First-principles data

Crystal; Space group; Case; Method; Remark; Result
GaNbO4; P2/c; -; DFT-HSE06; -; "lattice constant a 4.602 Å; lattice parameter b 5.570 Å; cell length c 4.940 Å"
HfVGe; P4/nmm; (100) surface, 3.7 Å film; r²SCAN+SOC; doubtful: it includes the strain energy of another functional's geometry; surface energy σ 2.5 J m-2
KTlInTiCl₆; R3; -; HISS; -; largest local magnetic moment (spin contribution) 0.890 Bohr magnetons
PdZn₅; P6̄2m; V_Zn⁰ (next to 2 Pd and 10 Zn), supercell size: 36 atoms; r²SCAN+SOC; -; electronic density of states near the Fermi level (within about 0.4 eV) 0.263 states/eV per atom